First-principles data

high-temperature clinoenstatite (MgSiO3) in C2/c
functional: HSE06
calculated min. direct gap: 6.78 eV
experiment: MgSiO3 (enstatite, Pbca): band gap = 8.8 eV (300 K, normal-incidence specular reflectance)